Simulation summary

Compound & System & Theory & Remark & ΔE‡ [eV] & Reverse activation energy from the adsorbed products [eV] & Overall reaction barrier, maximum energy rise from any state to a subsequent state, including product desorption [eV] \\
\hline
otherwise H-covered Ge(001)-2×1 & reaction Cl* + H* → HCl(g) (recombinative desorption) at the two atoms of one dimer (Ge-Cl and Sn-H), 2.56 nm² cell & RPBE//r2SCAN+rVV10 & r2SCAN+rVV10 missed its lab check on barriers & 1.34 & 0.26 & 1.34 \\